compound & case & theory & remark & average effective coordination number of O & mean interatomic distance from O to its bonded neighbors [Å] \\
\hline
Hf0.25Zr0.75O2 in the tetragonal P42/nmc structure with Ca replacing 6.25% of the cations, charge-balanced by vacancies on 3.12% of the O sites & zero stress, one Zr23Hf7Ca2O62 special quasirandom structure (SQS) & r2SCAN+rVV10 & the tetragonal cell is distorted, and is tetragonal only on average & 3.5 & 2.153 \\